DFT results

A neutral Ge monovacancy (V$_{Ge}$) (site 4 of 7) in SnGe$_{11}$ in R3 (48-atom simulation cell) was studied in r²SCAN, where its average outward relaxation of the first-neighbor shell around the defect equals -0.374 Å and its maximum atomic displacement in the host lattice equals 0.429 Å.
Within r²SCAN, a neutral Sr monovacancy (V$_{Sr}$) in ordered Ba$_{0.5}$Sr$_{0.5}$Te in R3m (28-atom simulation cell) is found to have an average outward relaxation of the first-neighbor shell around the defect of 0.089 Å and a maximum atomic displacement in the host lattice of 0.170 Å.